Simulation summary

Q: What does r2SCAN give for Mo3 Nb1 in P4/mmm, tetragonal?
A: The CIELAB lightness L* is 82, the colour parameter a* is -1, the b* value is 0.00 and the metric chroma C*ab is 1.

Q: What does r2SCAN give for Cu4 O9 P2 in P-1, triclinic?
A: The B/G ratio is 2.00, the longitudinal wave velocity is 5.56 km/s, the shear-wave speed cs is 3.05 km/s, the average elastic wave velocity vm is 3.40 km/s, the Debye temperature (ΘD) is 451 K and the amorphous limit of the lattice thermal conductivity is 1.3 W/m·K.

Q: What does HSE06 give for Ag3 K1 P2 Rb2 in R-3m, rhombohedral?
A: The calculated E_gap is 2.0 eV.

Q: What does r2SCAN give for Cu1 Mn1 S4 Zn2 in I-42m, tetragonal?
A: The ε1 at 633 nm is 4.0 and the ε″(633 nm) is 0.61.

Task: estimate the r2SCAN result for Mg1 Pt2 Rh1 in Cmmm, orthorhombic.
Answer: ε2 at 0.5 eV excluding the intraband (Drude) term 85, ε2 at 0.75 eV excluding the intraband (Drude) term 51, ε2 at 1 eV excluding the intraband (Drude) term 43, ε2 at 1.25 eV excluding the intraband (Drude) term 30, ε2 at 1.5 eV excluding the intraband (Drude) term 23 and ε2 at 2 eV excluding the intraband (Drude) term 16

Q: What does r2SCAN+rVV10 give for Ba2 Hf1 Te4 in P2_1/m, monoclinic?
A: The K0 is 25 GPa.

Task: estimate the r2SCAN result for quaternary Heusler MnCoNiSn in F-43m (remark: metallic, and in good metals electrons carry most of the heat).
Answer: B/G ratio 1.97, longitudinal wave velocity 5.42 km/s, shear-wave speed cs 2.98 km/s, average elastic wave velocity vm 3.32 km/s, Debye temperature (ΘD) 413 K and amorphous limit of the lattice thermal conductivity 1.1 W/m·K

Task: estimate the r2SCAN result for Nb6ZnSn in Cmmm.
Answer: plasma frequency ωp 3.77 eV, Fermi velocity vF (rms) 3.89 ×10⁵ m/s, figure of merit ρ0λ 15.1 ×10⁻¹⁶ Ω m², plasma frequency along the direction where it is lowest 3.20 eV, maximum plasma frequency 4.49 eV and ρλ along the most favorable axis 10.9 ×10⁻¹⁶ Ω m²